r2SCAN with semicore states run on non-crystalline In–Ga–Zn oxide with [In]:[Ga]:[Zn] = 1:4:1, Zn atom (bonded to 5 O at 1.97 to 2.12 Å), defect-free, quenched sample 2 (remark: such values missed their lab check; a learned potential made the glass) finished: ⁶⁷Zn quadrupole coupling constant (C_Q) = 15.8 MHz
r2SCAN with semicore states run on amorphous indium-zinc oxide (1:5 In:Zn), Zn atom (bonded to 4 O at 1.93 to 2.00 Å) (the lower in coupling of 2 such), defect-free, quenched sample 2 (remark: such values missed their lab check; a learned potential made the glass) finished: ⁶⁷Zn quadrupole coupling constant (C_Q) = -8.9 MHz
LAK on r2SCAN geometries run on amorphous InGaZnO4, Zn atom (bonded to 4 O; 2.81 Å from the defect) at interstitial H (charge -1; as a hydroxyl; nearest metals Zn at 2.3 Å, In at 2.4 Å, Zn at 2.4 Å, Zn at 2.5 Å and Zn at 2.8 Å) (remark: such values missed their lab check; a learned potential made the glass; it may ionize in a larger cell; metals trap two of the electrons, and in HSE06 such forms are almost never as stable as charge +1; includes a lasting rearrangement of the glass) finished: ⁶⁷Zn quadrupole coupling constant (C_Q) = 18.0 MHz
HSE06 on r2SCAN geometries run on non-crystalline In–Ga–Zn oxide with [In]:[Ga]:[Zn] = 2:1:3, Zn atom (bonded to 4 O; to 6 O without the defect; 3.15 Å from the defect) at interstitial H (charge -1; as a hydroxyl; nearest metals In at 2.5 Å, Zn at 2.7 Å, In at 2.8 Å, In at 2.8 Å and In at 3.1 Å) (remark: such values missed their lab check; a learned potential made the glass; it may ionize in a larger cell; metals trap two of the electrons, and in HSE06 such forms are almost never as stable as charge +1; includes a lasting rearrangement of the glass) finished: ⁶⁷Zn quadrupole coupling constant (C_Q) = -17.9 MHz
LAK on r2SCAN geometries run on amorphous gallium-zinc oxide (1:5 Ga:Zn), Zn atom (bonded to 4 O; 3.26 Å from the defect) at an O vacancy holding two H (charge +2; as one H on metal and a hydroxyl; the missing O was bonded to 2 Ga and 1 Zn; nearest metals Ga at 1.4 Å, Zn at 1.9 Å, Ga at 2.3 Å, Zn at 3.6 Å and Zn at 3.6 Å) (remark: such values missed their lab check; a learned potential made the glass; includes a lasting rearrangement of the glass) finished: ⁶⁷Zn quadrupole coupling constant (C_Q) = 23.7 MHz
LAK on r2SCAN geometries run on amorphous In-Ga-Zn oxide (In:Ga:Zn = 1:1:2), Zn atom (bonded to 4 O; 2.34 Å from the defect) at interstitial H (charge -1; as H on metal; nearest metals Zn at 1.7 Å, In at 2.1 Å, Zn at 2.3 Å, Ga at 2.6 Å and In at 3.2 Å) (remark: such values missed their lab check; a learned potential made the glass; usually not the lowest form at this charge; the sign means little, as η is near 1) finished: ⁶⁷Zn quadrupole coupling constant (C_Q) = 21.9 MHz
r2SCAN with semicore states run on amorphous indium-zinc oxide (1:3 In:Zn), Zn atom (bonded to 4 O at 1.91 to 2.01 Å), defect-free, quenched sample 3 (remark: such values missed their lab check; a learned potential made the glass) finished: ⁶⁷Zn quadrupole coupling constant (C_Q) = 22.2 MHz
HSE06 on r2SCAN geometries run on amorphous indium-zinc oxide (2:1 In:Zn), Zn atom (bonded to 5 O; 3.92 Å from the defect) at an O vacancy (charge +2; the missing O was bonded to 1 In and 3 Zn; nearest metals Zn at 2.0 Å, Zn at 2.0 Å, Zn at 2.3 Å, In at 2.7 Å and In at 3.3 Å) (remark: such values missed their lab check; a learned potential made the glass) finished: ⁶⁷Zn quadrupole coupling constant (C_Q) = 8.3 MHz